crystal & space group & method & result & measured \\
\hline
Tl2Ta4O11 & C2/c & r2SCAN & elastic shear modulus 56 GPa; E-modulus 152 GPa & - \\
O4 Sn1 Zr1 & Pmmm, #47 & DD-r2SCANH with spin-orbit coupling & DD-r²SCANH direct–fundamental gap difference E$_{g}$,dir − E$_{g}$ 0.00 eV & - \\
Bi1 Nd2 O2 (103) surface & I4/mmm, #139 & PBEsol & electron work function 3.42 eV & - \\
cinnabar-type HgSe & - & r2SCAN+D4 & ΔE$_{f}$ -0.26 eV per atom & HgSe (F-43m): formation enthalpy -10.35 kcal/mol, or -0.2244 eV/atom (298 K) \\
Bi1 C4 Ti8 & C2/m, #12 & r2SCAN & plasma energy ħω_p (r2SCAN) 2.61 eV; r2SCAN resistivity of a square wire of width 8 nm at room temperature 38.7 micro-ohm cm; ρ$_{ph}$(77 K) from Ziman's formula with r2SCAN 4.97 micro-ohm cm; r2SCAN Drude scattering time τ at room temperature 14.2 fs; r2SCAN relative temperature coefficient of the electron-phonon resistivity, d(ln ρ)/dT, at room temperature 0.420 % per K; ratio of the largest to the smallest principal resistivity calculated with r2SCAN 3.46 & - \\
Gd3 O1 Zn1 & Pm$\bar{3}$m, #221 & r2SCAN & ΔE$_{f}$ -1.28 eV per atom & - \\
Al1 Li2 Mg12 O16 Sc1 & Pmmm, #47 & r2SCAN+rVV10 & ρ$_{calc}$ 3.58 g/cm^3; ΔE vs. competing phases 22 meV atom⁻¹; atomization energy per atom 5.49 eV per atom & - \\
O4 Te1 Zn1 & P2/c, #13 & r2SCAN & ρ$_{calc}$ 6.38 g/cm^3; ΔE vs. competing phases -19 meV atom⁻¹; atomization energy per atom 3.77 eV per atom & - \\